Formula, Case, Functional, Remark, Result
Ru(0001) (clean surface), "reaction [C8H17S]* + Hf(NMe2)4 → NMe2* + [C8H17S]Hf(NMe2)3 (Hf(NMe2)4 = tetrakis(dimethylamido)hafnium) at a full inhibitor layer of 1-octanethiol (bound by OctSH → C8H17S* + ½ H2; 5.7 per nm²), less one molecule per cell,, 1.57 nm² cell", rev-vdW-DF2//r²SCAN+rVV10, "not checked against measurements; from a constrained structure, not a true saddle; the reference layer relaxed to a lower form", energy of the transition state with respect to the separated reactants 4.47 eV; energy barrier with respect to the adsorbed state 5.01 eV
"hydroxylated m-HfO2(-111) (2.3 terminal OH/nm², 2.3 bridging OH/nm²)", "reaction O-H* + HfCl4 → O-HfCl3* + HCl at a full inhibitor layer of butanethiol (bound by BuSH + OH* → C4H9S* + H2O; 3.8 per nm²), 1.31 nm² cell", rev-vdW-DF2//r²SCAN+rVV10, "not checked against measurements; from a constrained structure, not a true saddle; the true top may be higher", "energy of the transition state with respect to the separated reactants 0.72 eV; energy barrier with respect to the adsorbed state 1.54 eV; change in transition-state energy on inhibition, inhibited minus uninhibited, most favourable site on each surface 2.69 eV"
"β-Si3N4(0001) with 6.0 OH and 6.0 NH per nm², carrying the product of O-H* + Ru(EtCp)(dmpd) → O-Ru(EtCp)* + Hdmpd", "reaction Ru(EtCp)* + H2 → RuH* + EtCpH, 1.50 nm² cell", HSE06-D3(BJ)//r²SCAN+rVV10, not checked against measurements; a lower path may exist; the reference surface relaxed to a lower form; the slab has a lower form, energy of the transition state with respect to the separated reactants 0.96 eV
bare W(110), "reaction SiH3(NiPr2) → SiH2(NiPr2)* + H* (SiH3(NiPr2) = (diisopropylamino)silane) at a full inhibitor layer of butanethiol (bound by BuSH → C4H9S* + ½ H2; 6.1 per nm²), 1.48 nm² cell", optB88-vdW//r²SCAN+rVV10, "not checked against measurements; from a constrained structure, not a true saddle", energy of the transition state with respect to the separated reactants 5.48 eV; energy barrier with respect to the adsorbed state 6.01 eV
pristine NiAl(110), "reaction [C4H9S]* + HfCl4 → Cl* + [C4H9S]HfCl3 at a full inhibitor layer of butanethiol (bound by BuSH → C4H9S* + ½ H2; 6.5 per nm²), 0.92 nm² cell", optB88-vdW//r²SCAN+rVV10, "not checked against measurements; a higher saddle may lie on the way; an inhibitor lifts off the surface, over an unknown barrier; an unconfirmed saddle", energy of the transition state with respect to the separated reactants 0.82 eV; energy barrier with respect to the adsorbed state 1.28 eV
Cu(111) (clean surface), "reaction [C6H6N]* + AlHMe2 → Me* + [C6H6N]AlHMe (AlHMe2 = hydridodimethylaluminium) at a full inhibitor layer of aniline (bound by aniline → C6H6N* + ½ H2; 5.4 per nm²), 1.48 nm² cell", rev-vdW-DF2//r²SCAN+rVV10, "not checked against measurements; a lower path may exist; an inhibitor lifts off the surface, over an unknown barrier; includes a rearrangement of the surface; its electronic state is in doubt; the top may be a constrained point on the way into the layer", energy of the transition state with respect to the separated reactants 3.21 eV
pristine TiN(100), "reaction Ru(tmm)(CO)3 → Ru(tmm)(CO)2* + CO* (Ru(tmm)(CO)3 = tricarbonyl(trimethylenemethane)ruthenium) at a full inhibitor layer of (dimethylamino)dimethyl(octyl)silane (bound by SiMe2(nOct)(NMe2) → SiC12H28N* + ½ H2; 1.1 per nm²), 1.78 nm² cell", r²SCAN+rVV10, "not checked against measurements; from a constrained structure, not a true saddle; other bonds change too; the top may be a constrained point on the way into the layer", "energy of the transition state with respect to the separated reactants 0.37 eV; energy barrier with respect to the adsorbed state 0.95 eV; change in transition-state energy on inhibition, inhibited minus uninhibited, most favourable site on each surface 1.14 eV"
amorphous Al2O3 with 7.2×10¹⁴ OH/cm², "reaction SiH3Cl → SiH3* + Cl* (with one of the surface's OH pulled off it and onto the Si in the product's settled form, so that the unit has no bond to the surface), 1.11 nm² cell", HSE06-D3(BJ)//r²SCAN+rVV10, r2SCAN+rVV10 missed its lab check on barriers; a lower path may exist; one patch of a glass that a learned potential made; the slab has a lower form, energy of the transition state with respect to the separated reactants 0.12 eV
amorphous SiO2 with 4.1×10¹⁴ OH/cm², "reaction O-H* + Ir(acac)3 → O-Ir(acac)2* + Hacac (Ir(acac)3 = tris(acetylacetonato)iridium) at a full inhibitor layer of (dimethylamino)trimethylsilane (bound by SiMe3(NMe2) + H* → SiC3H9* + C2H7N; 2.8 per nm²), less one molecule per cell,, 1.45 nm² cell", r²SCAN+rVV10, "not checked against measurements; from a constrained structure, not a true saddle; one patch of a glass that a learned potential made; the slab has a lower form; the top may be a constrained point on the way into the layer", energy of the transition state with respect to the separated reactants 0.61 eV
bare Si-Co-Si-terminated CoSi2(111) surface, "reaction Hf(NMe2)4 → Hf(NMe2)3* + NMe2* (Hf(NMe2)4 = tetrakis(dimethylamido)hafnium) at a full inhibitor layer of aniline (bound by aniline → C6H6N* + H*; 3.6 per nm²), less one molecule per cell,, 1.10 nm² cell", rev-vdW-DF2//r²SCAN+rVV10, "not checked against measurements; from a constrained structure, not a true saddle", "energy of the transition state with respect to the separated reactants 1.96 eV; energy barrier with respect to the adsorbed state 2.77 eV; change in transition-state energy on inhibition, inhibited minus uninhibited, most favourable site on each surface 4.55 eV"
bare Co(0001), "reaction [C2H5O]* + MoCl5 → Cl* + [C2H5O]MoCl4* at a full inhibitor layer of ethanol (bound by EtOH → C2H5O* + ½ H2; 5.4 per nm²), less one molecule per cell,, 1.47 nm² cell", rev-vdW-DF2//r²SCAN+rVV10, "not checked against measurements; from a constrained structure, not a true saddle; its electronic state is in doubt; the reference layer relaxed to a lower form", energy of the transition state with respect to the separated reactants -1.79 eV; energy barrier with respect to the adsorbed state 1.18 eV
Mo(110) (clean surface), "reaction [C4H9S]* + InCp → C5H5* + [C4H9S]In (InCp = (cyclopentadienyl)indium) at a full inhibitor layer of butanethiol (bound by BuSH → C4H9S* + ½ H2; 5.9 per nm²), 1.54 nm² cell", optB88-vdW//r²SCAN+rVV10, not checked against measurements; a higher saddle may lie on the way; an unconfirmed saddle, energy of the transition state with respect to the separated reactants 2.17 eV; energy barrier with respect to the adsorbed state 2.54 eV
Ir(111) (clean surface), "reaction Hf(NMe2)4 → C8H23HfN4* + H* (by C-H scission; Hf(NMe2)4 = tetrakis(dimethylamido)hafnium) at a full inhibitor layer of aniline (bound by aniline → aniline*; 1.3 per nm²), 1.59 nm² cell", r²SCAN+rVV10, not checked against measurements; an unconfirmed saddle, "energy of the transition state with respect to the separated reactants -0.77 eV; energy barrier with respect to the adsorbed state 0.59 eV; change in transition-state energy on inhibition, inhibited minus uninhibited, most favourable site on each surface 2.71 eV"